gas-phase dissociative electron attachment e⁻ + Ir(MeCp)(C4H6) → Ir(MeCp)⁻ + 1,3-C4H6, ligand: butadiene; ωB97M-V//ωB97X-D3(BJ) (remark: not checked against measurements); E_th (thermochemical, 0 K): 3.65 eV
the gas-phase dissociative electron attachment e⁻ + SiMe2(NH2)2 → SiMe2(NH2)⁻ + NH2; PBE0-D3(BJ)//ωB97X-D3(BJ) (remark: not checked against measurements); E_th (thermochemical, 0 K): 3.85 eV
the gas-phase dissociative ionization e⁻ + GaH2(OiPr) → GaH2 + OiPr⁺ (rearranged) + 2 e⁻; CCSD(T)//ωB97X-D3(BJ) (remark: not checked against measurements); E_th (thermochemical, 0 K): 9.89 eV
the gas-phase dissociative electron attachment e⁻ + NiOI → NiI⁻ + O; r2SCAN-D4//ωB97X-D3(BJ) (remark: not checked against measurements; a ground state's spin is unsure); E_th (thermochemical, 0 K): 2.39 eV
gas-phase ion-pair formation e⁻ + ZrCp2Me2 → ZrCpMe2⁺ + Cp⁻ + e⁻; PBE0-D3(BJ)//ωB97X-D3(BJ) (remark: not checked against measurements); E_th (thermochemical, 0 K): 8.34 eV
gas-phase dissociative ionization e⁻ + HfEt(NMe2)2 → HfEt(NMe2) + NMe2⁺ + 2 e⁻; r2SCAN-D4//ωB97X-D3(BJ) (remark: not checked against measurements; the spin-orbit correction may lower a closed shell slightly too much; a ground state's spin is unsure; the ion is taken intact, though it has a lower isomer); E_th (thermochemical, 0 K): 12.53 eV
gas-phase dissociative ionization e⁻ + GeCl2(PMe3) → GeCl(PMe3)⁺ + Cl + 2 e⁻; PBE0-D3(BJ)//ωB97X-D3(BJ) (remark: not checked against measurements); E_th (thermochemical, 0 K): 10.02 eV
gas-phase dissociative ionization e⁻ + AlCl(NMe2) → AlCl + NMe2⁺ + 2 e⁻; PBE0-D3(BJ)//ωB97X-D3(BJ) (remark: not checked against measurements; a ground state's spin is unsure; the ion is taken intact, though it has a lower isomer); E_th (thermochemical, 0 K): 10.61 eV
dissociative electron capture by gaseous CHBr3 to give CBr3⁻ and atomic hydrogen; ωB97M-V//ωB97X-D3(BJ) (remark: not checked against measurements); E_th (thermochemical, 0 K): 1.69 eV
gas-phase dissociative electron attachment e⁻ + Si(CH2tBu)Cl3 → SiCl3⁻ + CH2tBu; ωB97M-V//ωB97X-D3(BJ) (remark: not checked against measurements); E_th (thermochemical, 0 K): 0.92 eV
ionizing collision of an electron with a free SiHCl2 molecule producing SiHCl + Cl⁺ + 2e; r2SCAN-D4//ωB97X-D3(BJ) (remark: not checked against measurements); E_th (thermochemical, 0 K): 16.71 eV
ionizing collision of an electron with a free SiF2Cl2 molecule producing SiF2Cl + Cl⁺ + 2e; CCSD(T)//ωB97X-D3(BJ) (remark: not checked against measurements); E_th (thermochemical, 0 K): 17.84 eV